Calculations on Sc2TeS in R3m with GGA-PBEsol yield a mean atomic volume of 20.3 Å^3/atom.